Computed values

Crystal  Space group  Case  Theory  Remark  Result
HgCdSTe  Cm, no. 8  applied [010]–[001] shear of +3.6%  DFT-HSE06  -  calculated smallest valence-to-conduction band gap at the same k-point 0.633 eV; energy difference ΔE with respect to the unstrained lattice 2.203 meV/atom; shear component of the stress tensor 0.650 GPa
macedonite (lead titanium oxide)  -  uniaxial [110] strain of +0.75%  DD-RSH-CAM  -  calculated smallest valence-to-conduction band gap at the same k-point 4.334 eV
ZnCdSi2As4  I-4, no. 82  -  WC  -  calculated smallest valence-to-conduction band gap at the same k-point 0.740 eV
K6OTe2  P-3m1, no. 164  -  DFT-HSE06  -  calculated smallest valence-to-conduction band gap at the same k-point 2.584 eV
AlAsSnSe  P3m1  -  HSE06+D3  -  calculated smallest valence-to-conduction band gap at the same k-point 1.269 eV
Sn2HfS4Se2  Cm, no. 8  -2.4% biaxial strain parallel to (001)  HSE06+D3(BJ)  -  calculated smallest valence-to-conduction band gap at the same k-point 1.591 eV; energy difference ΔE with respect to the unstrained lattice 13.56 meV/atom; avg. in-plane stress (+ = tension) -4.135 GPa
Pb2MgI6  C2/m, no. 12  uniaxial [010] strain of +1.5%  r2SCAN+D3(BJ)  -  calculated smallest valence-to-conduction band gap at the same k-point 3.078 eV
Na3TeF  Pm-3m, no. 221  -0.8% biaxial strain parallel to (001)  DFT-HSE06  -  calculated smallest valence-to-conduction band gap at the same k-point 3.458 eV; energy difference ΔE with respect to the unstrained lattice 0.577 meV/atom; avg. in-plane stress (+ = tension) -0.569 GPa
R-13 (CClF3)  Cmc2_1, no. 36  at 8 GPa  BLYP+D3(BJ)  -  calculated smallest valence-to-conduction band gap at the same k-point 6.095 eV
ordered Sn0.125Ge0.125Si0.75  Amm2, no. 38  -  HSE12s  -  calculated smallest valence-to-conduction band gap at the same k-point 0.929 eV
Zn2Cd2MgSe5  R3m, no. 160  at the lattice parameters of MgCd2Zn2S5  r2SCAN+D3(BJ)  -  calculated smallest valence-to-conduction band gap at the same k-point 1.845 eV
Au2KRbSeS  Amm2, no. 38  -1% biaxial strain parallel to (001)  DFT-HSE06  -  calculated smallest valence-to-conduction band gap at the same k-point 3.100 eV
SnMgPAs  R3m, no. 160  at the lattice parameters of CdSnPAs  DFT-r2SCAN  doubtful: the gap is so narrow that the bands may be crossed or inverted  calculated smallest valence-to-conduction band gap at the same k-point 0.033 eV
InGa2AlP4  P-4m2  -  M06-HF  -  calculated smallest valence-to-conduction band gap at the same k-point 5.973 eV
ScHgRbF6  P312, no. 149  +2.4% [11-20] uniaxial strain, lateral dimensions fixed  SOGGA11-X  -  calculated smallest valence-to-conduction band gap at the same k-point 7.687 eV
BaKAs  F-43m, no. 216  -  DFT-PBEsol  -  calculated smallest valence-to-conduction band gap at the same k-point 1.278 eV